DFT results

compound, symmetry, functional, "abs. cross section per particle volume (small sphere in water, 400–700 nm) [μm²/μm³]", "abs. cross section per particle volume (small sphere in water, 700–1350 nm) [μm²/μm³]"
Ba2RhN2, I4/mmm, r2SCAN, 10, 4.0